Within CHGNet 0.3.0+D3(BJ) (machine-learned potential), AlIn2Ga3As6 [P31m] (under +3% shear between [11-20] and [0001]) is found to have an E(ε) − E(0) of 0.248 meV/atom and a shear stress σs of 0.159 GPa.